Computed values

r²SCAN ΔSCF on r²SCAN+rVV10 geometries gives a surface Hf atom (bonded to 6 O, and to C of the adsorbate; 0.9 Å below the adsorbate-free surface's top heavy atom) beside intact adsorbed AlMe2Cl on clean monoclinic HfO2(-111) surface (adsorption density 0.76 nm⁻²) (remark: its lab check passed, but had no case like this; less sure for a transition metal in a compound) a Hf 4f7/2 BE shift from the substrate signal of 0.19 eV, an initial-state contribution to the substrate-referenced hafnium 4f7/2 binding-energy shift of 0.13 eV and a final-state relaxation term in BE(Hf 4f7/2) − BE(substrate Hf 4f7/2) of 0.06 eV.